crystal; case; theory; remark; result
C2H5* ⟶ CH3CH* + H* at the Al-terminated (110) facet of γ-phase TiAl; -; rev-vdW-DF2; not checked against measurements; reaction energy with each species adsorbed separately -0.56 eV
amorphous silicon nitride with 20 at.% incorporated H (SiN:H, simulated as Si44N62H26); reaction Si-H + H2O → Si-OH + H2 of one molecule with one Si-H bond, on average for 3 bonds taken as representative; r2SCAN+rVV10; "this method missed its lab check on reaction energies; the glass is a bond-switching model"; E_products − E_reactants (free molecule and empty glass as reactants, byproduct removed to the gas phase) -1.13 eV
amorphous SiO2 with 4.1 OH per nm²; "reaction C4H11O3Si* + H* → Si(nBu)(OH)3 at a full inhibitor layer of butyltrihydroxysilane (bound by Si(nBu)(OH)3 + H* → SiC4H11O2* + H2O; 2.8 per nm²), 1.45 nm² cell"; optB88-vdW//r2SCAN+rVV10; "r2SCAN+rVV10 missed its lab check on layers' densities and losses; one patch of a glass that a learned potential made; the slab has a lower form"; "reaction energy with products adsorbed 1.43 eV; reaction energy including product desorption 3.10 eV; energy required to desorb the gaseous product 1.66 eV"
CH2N(ads) → CH2(ads) + N(ads) on the Ru(10-11) surface; -; optB88-vdW//rev-vdW-DF2; not checked against measurements; reaction energy with each species adsorbed separately -0.39 eV
the reaction C2H4* → 2 CH2* on Al/Ni-terminated NiAl(110); -; RPBE//rev-vdW-DF2; not checked against measurements; reaction energy with each species adsorbed separately 1.39 eV
bare Mo(110); "reaction MoCl5 → MoCl4* + Cl* at a full inhibitor layer of pyrrole (bound by pyrrole → C4H4N* + ½ H2; 4.6 per nm²), 1.54 nm² cell"; r2SCAN+rVV10; "not checked against measurements; the inhibitors move aside, over an unknown barrier"; ΔE, separated reactants → adsorbed products -2.43 eV
amorphous Si2N2O with 1.7 NH2, 3.4 OH and 3.4 NH per nm²; reaction N-H* + Hf(NEtMe)4 → N-Hf(NEtMe)3* + HNEtMe (Hf(NEtMe)4 = tetrakis(ethylmethylamido)hafnium), 1.18 nm² cell; r2SCAN+rVV10; "not checked against measurements; its edge-sharing tetrahedra may be unusually reactive; one patch of a glass that a learned potential made; the slab has a lower form"; "net reaction energy with reactants and products at infinite separation -1.04 eV; overall reaction energy, separated reactants to separated products (annealed surface) -1.25 eV"
Si(100)-(2×1), with one H on each dimer atom; "etch step (*Si)2(*SiH)SiF + HF(g) → (*Si)(*SiH)SiF2 + *SiH (HF breaking the Si-Si back bond; doped with As; As in place of a subsurface Si, two bonds from the site), 1.18 nm² cell"; r2SCAN+rVV10; "not checked against measurements; a state is metallic, and so sensitive to the k-mesh; for very heavy doping, and the dopant's effect is uncertain by about 0.1 eV"; E_rxn (product minus isolated reactants) -0.76 eV
surface reaction Ta(NH2)Cl3* → TaCl3* + NH2* on the N termination of ε-phase TaN(10-11); -; rev-vdW-DF2; this method puts whole depositions too far uphill; reaction energy with each species adsorbed separately -0.43 eV
amorphous Ta2O5 surface bearing 4.7 OH groups per nm²; reaction Ru(C6H6)(chd) → Ru(C6H6)* + chd (Ru(C6H6)(chd) = (benzene)(1,3-cyclohexadiene)ruthenium), slab cell with a surface area of 1.27 nm²; ωB97M-V//r2SCAN+rVV10; "not checked against measurements; one patch of a glass that a learned potential made; the slab has a lower form"; "ΔE, separated reactants → adsorbed products 0.48 eV; net reaction energy with reactants and products at infinite separation 1.13 eV; energy required to desorb the gaseous product 0.66 eV"
CH3CHO(ads) → CH3CO(ads) + H(ads) on the W(110) surface; -; optB88-vdW//rev-vdW-DF2; not checked against measurements; reaction energy with each species adsorbed separately -0.66 eV
reaction Ti(NH2)CpCl3* → Ti(NH2)CpCl2* + Cl* on N/Ti-terminated TiN(100); -; RPBE//rev-vdW-DF2; this method puts whole depositions too far uphill; reaction energy with each species adsorbed separately 0.24 eV
amorphous Al2O3 with 7.2 OH per nm²; reaction OH* + ethanedithiol → C2H5S2* + H2O (ethanedithiol = 1,2-ethanedithiol), 1.11 nm² cell; HSE06-D3(BJ)//r2SCAN+rVV10; "not checked against measurements; one patch of a glass that a learned potential made; the slab has a lower form"; "ΔE, separated reactants → adsorbed products -0.87 eV; net reaction energy with reactants and products at infinite separation -0.39 eV; energy required to desorb the gaseous product 0.48 eV"
H loss from cyclo[C(O)CCHCHCHCHCHCH]* to the surface, giving cyclo[C(O)CCCHCHCHCHCH]* + H*, on Cu(111); -; rev-vdW-DF2; not checked against measurements; reaction energy with each species adsorbed separately 0.66 eV
Cu2O(100) model of the Cu native oxide, with 5.6 bridging OH sites per nm²; "reaction RuCp2 → C10H9Ru* + H* (by C-H scission; RuCp2 = bis(cyclopentadienyl)ruthenium), slab cell with a surface area of 1.43 nm²"; HSE06-D3(BJ)//r2SCAN+rVV10; not checked against measurements; reaction energy to the adsorbed products relative to the separated reactants (annealed surface) -0.95 eV
the reaction IrCp(CO)2* + H* → Ir(CO)2* + CpH* on Al/Ir-terminated IrAl(110); -; RPBE//rev-vdW-DF2; this method puts whole depositions too far uphill; reaction energy with each species adsorbed separately -0.26 eV